Computed values

| Formula | System | Functional | Remark | Surface energy [J/m2] |
|---|---|---|---|---|
| rock-salt yttrium bismuthide(001) | 12.7 Å slab | r²SCAN+rVV10 | doubtful: it includes the strain energy of another functional's geometry | 0.7 |